Within r2SCAN, PdCoNiS4 [No. 74] is found to have an interband contribution to ε2 at 3 eV of 13 and an interband contribution to ε2 at 5 eV of 3.3.

Sr3Sc2IrO9 [P-3m1] was studied in HSE06, where its calculated energy band gap equals 1.64 eV.